{"formula": "intermetallic Rh2Cu", "sg": "I4/mcm", "xc": "DFT (PBEsol)", "computed band gap [eV]": 0.00}
{"formula": "intermetallic TiTa", "sg": "Cmmm", "case": "+3% [100] uniaxial strain", "xc": "rSCAN", "computed band gap [eV]": 0.00}
{"formula": "Hf2ZrSnS8", "sg": "P2/m", "case": "+3.6% biaxial strain in the (001) plane, other dimensions held", "xc": "vdW-DF-cx", "computed band gap [eV]": 0.00}
{"formula": "CaTiO2Te", "sg": "P4/mmm", "xc": "GW (G0W0@PBE)", "computed band gap [eV]": 1.30}
{"formula": "Sb2Se2Te", "sg": "R-3m", "xc": "HSE06@PBE", "computed band gap [eV]": 0.51}
{"formula": "Mo3VS4Se4", "sg": "P3m1", "case": "-0.5% biaxial strain in the (0001) plane", "xc": "PBE+D3(BJ)", "computed band gap [eV]": 0.00}
{"formula": "HfZr2GeO8", "sg": "Amm2", "case": "at a pressure of 6 GPa", "xc": "PBE0@PBE", "computed band gap [eV]": 5.09}
{"formula": "orthorhombic PtSi", "sg": "Pnma", "case": "+1% [100] uniaxial strain", "expt.": "unstrained PtSi (B31, Pnma): band gap = 0 eV (a metal, no gap)", "xc": "DFT (PBEsol)", "computed band gap [eV]": 0.00}